DFT results

When the aqueous cleavage of the Ge-S bond of Ge(OH)3-SGeH3 (a cluster model of sulfur-passivated germanium) by H2O2 (keeping its O-O bond) (plus 3 explicit H2O, etchant conc. 1 M, proceeding associatively) is calculated with r2SCAN-D4/SMD//B3LYP-D4 (remark: this method missed its lab check), the free energy of the pre-reaction complex with respect to the isolated reactants at 25 °C is 12.2 kJ/mol, the G_rel of the 1st TS (Ge–O formation with 2-fold H transfer, 25 °C, separated reactants as reference) is 49.9 kJ/mol, the ΔG for forming the first intermediate, an adduct, from the separate reactants at 25 °C is 42.3 kJ/mol, the ΔG‡(TS2, H transfer) measured from the separated reactants at 25 °C is 82.0 kJ/mol, the ΔG(separated reactants → adduct Int2) at 25 °C is 75.6 kJ/mol and the relative Gibbs energy of TS3 (Ge-S scission, 25 °C, separated reactants = 0) is 79.7 kJ/mol. We ran HSE06-D3(BJ)//r2SCAN+rVV10 on tricarbonyl(1,3-cyclohexadiene)ruthenium adsorbed on a full inhibitor layer of trimethoxy(propyl)silane (bound by Si(nPr)(OMe)3 + H* → SiC5H13O2* + CH4O; 2.8 per nm²), less one molecule per cell, on amorphous SiO2 with 4.1 OH per nm² (1.45 nm² cell) (remark: not checked against measurements; one patch of a glass that a learned potential made; the slab has a lower form) and found that its molecular adsorption energy (negative if bound) is -0.76 eV. We ran PBE0-D3(BJ)//ωB97X-D3(BJ) on the gas-phase dissociative electron attachment e⁻ + IrHF → IrF + H⁻ (remark: not checked against measurements; includes a large, rough spin-orbit shift; a ground state's spin is unsure) and found that its reaction threshold energy from thermochemistry at 0 K is 2.28 eV. We ran HSE06 on r2SCAN geometries on a Ga atom (bonded to 4 O; 3.35 Å from the defect) at an O vacancy (charge +2; the missing O was bonded to 3 In; nearest metals In at 2.3 Å, In at 2.5 Å, In at 2.7 Å, Ga at 3.3 Å and Ga at 3.9 Å) in non-crystalline In–Ga–Zn oxide with [In]:[Ga]:[Zn] = 1:2:1 (remark: such values missed their lab check; a learned potential made the glass; the sign means little, as η is near 1) and found that its ⁷¹Ga C_Q is 10.9 MHz. We ran RPBE//r2SCAN+rVV10 on the reaction Cl* + H* → HCl(g) (recombinative desorption) at neighbouring atoms of two dimers in one row (Si-Cl and Si-H) on hydrogen-covered Si(001)-(2×1) surface, apart from the reaction site, with one germanium atom in the nearest equivalent top-layer site that has no bond to the reaction site (periodic surface cell, 2.36 nm²) (remark: not checked against measurements) and found that its reaction energy to the separated products is 2.75 eV, its reaction energy ΔE before by-product desorption, products adsorbed is 2.83 eV and its E_des (product) is -0.08 eV. When the reaction TaF2(OH)(g) + e⁻ → TaF2(g) + OH⁻(g) is calculated with CCSD(T)//ωB97X-D3(BJ) (remark: not checked against measurements; a ground state's spin is unsure), the reaction threshold energy from thermochemistry at 0 K is 3.82 eV. We ran ωB97M-V//ωB97X-D3(BJ) on the gas-phase dissociative ionization e⁻ + TiCl(NH2)3 → Ti(NH2)3 + Cl⁺ + 2 e⁻ (remark: not checked against measurements) and found that its reaction threshold energy from thermochemistry at 0 K is 17.36 eV. We ran rev-vdW-DF2 on Ba on Mo's site in free-standing monolayer 2H-MoS2 (remark: the same atoms are lower as another defect; such values missed their lab check) and found that its (+/0) thermodynamic transition level above the valence band edge is 0.12 eV, its (+/0) thermodynamic transition level below the conduction band edge is 1.61 eV, its CTL (+1/0) w.r.t. vacuum is -6.04 eV, its (0/−) thermodynamic transition level above the valence band edge is 1.01 eV, its (0/−) thermodynamic transition level below the conduction band edge is 0.72 eV and its CTL (0/-1) w.r.t. vacuum is -5.15 eV. When the reaction [C4H10O3P]H* + Ru(EtCp)2 → [C4H10O3P]Ru(EtCp)* + EtCpH (Ru(EtCp)2 = bis(ethylcyclopentadienyl)ruthenium) at a full inhibitor layer of butylphosphonic acid (bound by BuPO3H2 + OH* → PC4H10O3* + H2O; 4.5 per nm²) on hydroxylated monoclinic ZrO2(-111), with 4.5 bridging OH per nm² (1.33 nm² cell, gas at 10 Pa) is calculated with transition-state theory on optB88-vdW//r2SCAN+rVV10 (remark: not checked against measurements; the reference layer relaxed to a lower form; with estimated vibrations), the Arrhenius activation energy of the reaction from the adsorbed state at 250 °C is 3.00 eV, the log10 of the forward rate constant from the adsorbed state (s⁻¹) at 250 °C is -16.4, the decadic logarithm of the reverse reaction rate constant, k in s⁻¹, at 250 °C is 3.9, the Arrhenius activation energy for desorption of the gaseous product at 250 °C is 1.26 eV, the log10 of the first-order rate constant for desorption of the gaseous product in s⁻¹ at 250 °C is 4.2 and the log10 of the reactive sticking coefficient at 250 °C is -25.4. We ran ωB97M-V//ωB97X-D3(BJ) on the gas-phase DEA reaction RuOF4 + e⁻ → RuF4 + O⁻ (remark: not checked against measurements; unsure, as CCSD(T) disagrees) and found that its reaction threshold energy from thermochemistry at 0 K is 1.74 eV. We ran r2SCAN on a Zn atom (bonded to 5 O; 2.58 Å from the defect) at interstitial H (charge -1; as a hydroxyl; nearest metals Zn at 2.5 Å, Zn at 2.5 Å, Zn at 2.6 Å, In at 2.6 Å and In at 2.6 Å) in In-Zn-O in the amorphous phase (In:Zn at. ratio 1:1) (remark: such values missed their lab check; a learned potential made the glass; metals trap two of the electrons, and in HSE06 such forms are almost never as stable as charge +1) and found that its ⁶⁷Zn NMR quadrupolar coupling parameter C_Q is -10.1 MHz and its asymmetry η_Q of the quadrupole coupling tensor is 0.82. When Co on Zr's site in HfZrO4 [Cmmm] is calculated with r2SCAN, the no. of unpaired electrons for defect charge +2 is 3, the no. of unpaired electrons for defect charge +1 is 2, the no. of unpaired electrons for defect charge 0 is 1, the no. of unpaired electrons for defect charge -2 is 3, the no. of unpaired electrons for defect charge -3 is 2 and the m_loc(Co), q = +2, PAW-sphere projection is 1.27 μ_B. We ran ωB97M-V/SMD//B3LYP-D4 on the aqueous cleavage of the Si-C bond of SiF3-CH3 (a cluster model of a low-k organosilicate) by HF (no further explicit waters, etchant at 1 mol/L, direct path with no adduct) (remark: this method missed its lab check; the change with temperature is unreliable) and found that its activation free energy at 80 °C (largest rise from the reactants or any earlier minimum) is 175.0 kJ/mol and its log10 of the Eyring rate constant per bond (s⁻¹) at 80 °C and 1 M etchant is -13.0. When the reaction Ta(NH)Cl* → TaNCl* + H* on N-terminated ε-TaN(10-11) is calculated with r2SCAN+rVV10//rev-vdW-DF2 (remark: this method puts whole depositions too far uphill), the reaction energy with each species adsorbed separately is -0.70 eV. When a 3-atom Pd cluster on bare AlN(10-10) (unreacted with the surface) is calculated with r2SCAN+rVV10 (remark: this method missed its lab check), the energy of the heaped or upright form less the flat-lying form is 1.32 eV. When a Zn atom (bonded to 4 O; 3.23 Å from the defect) at an O vacancy (charge +2; the missing O was bonded to 1 In, 1 Ga and 2 Zn; nearest metals Ga at 2.0 Å, Zn at 2.1 Å, Zn at 2.6 Å, In at 2.7 Å and Zn at 3.2 Å) in amorphous In-Ga-Zn oxide (In:Ga:Zn = 1:1:4) is calculated with r2SCAN (remark: such values missed their lab check; a learned potential made the glass; includes a lasting rearrangement of the glass), the ⁶⁷Zn NMR quadrupolar coupling parameter C_Q is -17.7 MHz and the asymmetry η_Q of the quadrupole coupling tensor is 0.79. When the reaction Mo(PhEt)2 → C16H19Mo* + H* (by C-H scission; Mo(PhEt)2 = bis(ethylbenzene)molybdenum) at a full inhibitor layer of aniline (bound by aniline → C6H6N* + ½ H2; 2.6 per nm²) on bare Mo(110) (1.54 nm² cell, gas at 10 Pa) is calculated with transition-state theory on optB88-vdW//r2SCAN+rVV10 (remark: not checked against measurements; a spectator ligand has slipped on or left its metal; an unconfirmed saddle; the inhibitors move aside, over an unknown barrier; with estimated vibrations), the Arrhenius activation energy of the reaction from the adsorbed state at 250 °C is 2.16 eV and the log10 of the forward rate constant from the adsorbed state (s⁻¹) at 250 °C is -8.4. When thermal ALD of Al3Sc on Al/Sc-terminated Al3Sc(111) using ScI3 and then Al(C2H5)3 (doses: 10 Pa for 2 s then 100 Pa for 10 s, with 5 s purges) is calculated with a mean-field microkinetic model on r2SCAN+rVV10//rev-vdW-DF2 (worse than guessing on published processes) (remark: this model missed its lab check; self-limited growth, off the film's composition, with solid C favoured; may be a numerical spike), the net Al atom uptake per ALD cycle at 200 °C is 26 atoms/nm² and the net Sc atom uptake per ALD cycle at 200 °C is 0.15 atoms/nm². When TMIn on the bare GaAs(110) surface (molecular adsorption, coverage 0.74 nm⁻²) is calculated with r2SCAN+rVV10 (remark: partly dissociated, with a bond stretched by over 18%; at best metastable, as a reacted form is lower in r2SCAN+rVV10), the shortest bond length between an In atom of the adsorbate and an As atom of the surface is 2.70 angstrom, the shortest bond length between an C atom of the adsorbate and an Ga atom of the surface is 2.02 angstrom and the largest In-C bond length change upon adsorption is 0.569 angstrom. We ran B2GP-PLYP-D3(BJ)//ωB97X-D3(BJ) on gaseous ZrI3 (name: zirconium triiodide) (remark: not checked against measurements; a ground state's spin is unsure) and found that its adiabatic electron affinity is 1.67 eV. We ran HSE06 on Mn_{i} in Si-I (charge 0, spin 3/2, about C3v symmetry, nucleus: Si with 4 Si at 2.32 to 2.38 Å and 1 Mn at 2.48 Å, 2.48 Å from the atom with the most spin) (remark: the isotropic part lacks core polarization) and found that its ²⁹Si A-tensor principal component of least magnitude is 3.62 MHz, its ²⁹Si hyperfine parameter A_2 (principal values ordered by magnitude) is 3.62 MHz and its ²⁹Si principal hyperfine coupling constant of largest magnitude is 7.44 MHz. We ran r2SCAN on La–Ce co-doped polar o-phase Hf0.5Zr0.5O2 (Pca2_1) with La on 6.25% and Ce on 3.12% of cation sites, compensated by vacancies on 1.56% of O sites (at zero stress, single quasirandom Zr15Hf14La2CeO63 supercell without domain walls, tensor axes: 1 long axis, 3 along P (P = 0 in fluorite)) (remark: not checked against measurements) and found that its piezoelectric constant e33 is -1.37 C m⁻², its piezoelectric constant e31 is -1.56 C m⁻², its piezoelectric constant e32 is -1.52 C m⁻², its piezoelectric constant e15 is -0.27 C m⁻² and its piezoelectric constant e24 is 0.64 C m⁻². When the gas-phase reaction AlH(CH3)2 → Al(CH2)(CH3) + H2 is calculated with transition-state theory on CCSD(T)//PBE0-D3(BJ) with Lindemann falloff (remark: the same calculation in ωB97M-V missed its lab check on main-group rates), the log10(k/s⁻¹) at 300 °C and 100 Pa N2 is -13.4. We ran ωB97X-D3(BJ) on the transition state of the gas-phase reaction MoH2Cp2 + Si(OH)(OSiH3)3 → MoHCp2(OH) + SiH(OSiH3)3 (singlet path; second reactant: a molecular model of a lone silanol; surface modeled: silica) and found that its Mo-H distance (breaking bond) is 2.31 angstrom, its breaking-bond Mo-H MBO is 0.23, its Si-O distance (breaking bond) is 1.71 angstrom, its breaking-bond Si-O MBO is 0.98, its r(Mo–O) for the bond being formed is 2.58 angstrom and its Mayer's bond order for the nascent molybdenum-oxygen bond is 0.17. When a free-standing (110) slab of tetragonal (P42/nmc) HfO2 with 6 cation layers (indices for (a, b, c) = (3.6, 3.6, 5.2) Å, 1 NH3(ads) per 26 Å² on each side) is calculated with one-shot HSE06 on r2SCAN+rVV10 orbitals and geometries (remark: not checked against measurements; the film left that phase as it relaxed, and what it became depends on the search), the slab energy in excess of the bulk crystal and free NH3 at 0 K, divided by the total area of both surfaces is 0.321 J m-2 and the relative energy ΔE taking the bulk m-phase (P21/c) and isolated NH3 at 0 K as zero is 242.2 meV per cation. When the cleavage of the Si–C bond in Si(OH)3-CH2SiH3 (model cluster for SiC or SiCO) by aqueous OH⁻ (plus 6 explicit H2O, etchant conc. 1 M, proceeding associatively) is calculated with r2SCAN-D4/SMD//B3LYP-D4 (remark: this method missed its lab check), the free energy of the pre-reaction complex with respect to the isolated reactants at 25 °C is -22.6 kJ/mol, the first transition-state free energy referenced to the reactants at infinite separation (silicon–oxygen bond formation, 25 °C) is 45.5 kJ/mol, the ΔG_IM relative to the sum of the isolated reactants (adduct intermediate, T = 25 °C) is 26.0 kJ/mol, the ΔG(isolated reactants → transition state 2) for Si–C cleavage accompanied by H transfer at 25 °C is 91.4 kJ/mol and the free energy of the product complex with respect to the isolated reactants at 25 °C is -96.0 kJ/mol. We ran rev-vdW-DF2 on SiHN(CH3)2(a) → N(CH3)2(a) + SiH(a) at the Si-terminated Mo3Si(110) surface and found that its breaking N-Si bond distance at the TS is 2.80 angstrom, its magnitude of the imaginary vibrational wavenumber at the saddle point, slab kept rigid is 119 cm^-1, its net adsorbate charge at the transition state from Bader analysis is -0.75 e and its ZPE difference between transition state and initial state is -0.07 eV. We ran RPBE//rev-vdW-DF2 on the reaction Ir(acac)3* → Ir(CH3C(O)CC(CH3)O)(acac)2* + H* on Ir(111) precovered with 1.9 acac per nm² (1.61 nm² cell, acac: acetylacetonate) (remark: the barrier may be too high, as the path starts above the reactants' lowest state; any barrier to entering the layer is left out) and found that its transition-state level on the energy profile, with the gas-phase reactant as zero is 4.95 eV. When the gas-phase reaction Co2(CO)8 → Co2(CO)7 + CO is calculated with rev-vdW-DF2//PBE0-D3(BJ) (remark: not checked against measurements; a ground state's spin is unsure), the reaction enthalpy Δ_rH at T = 298 K is 167.2 kJ/mol. When gaseous i-Si4H10⁺ (doublet, cation of: isotetrasilane) is calculated with ωB97X-D3(BJ), the ZPE is 2.287 eV. When a Ge dangling bond with two Ge and one Si back-bond near the SiO2/Si0.25Ge0.75(001) interface, the Si0.25Ge0.75 relaxed (0.5 Å into the Si0.25Ge0.75 from interface 2, total charge 0, reaction: Ge• + H2 → Ge-H + H) is calculated with r2SCAN + transition-state theory with a kT/h prefactor (remark: one path at one site in one model; the released atom ends up bonded, not free; the same calculation in HSE06 missed its lab check), the common logarithm of the zero-point-corrected back-reaction rate in s⁻¹ at 125 °C is 2.4 and the common logarithm of the zero-point-corrected back-reaction rate in s⁻¹ at 400 °C is 6.9. When the gas-phase dissociative electron attachment e⁻ + HfH(NMe2) → HfH⁻ + NMe2 is calculated with B2GP-PLYP-D3(BJ)//ωB97X-D3(BJ) (remark: not checked against measurements; the spin-orbit correction may lower a closed shell slightly too much), the reaction threshold energy from thermochemistry at 0 K is 3.99 eV.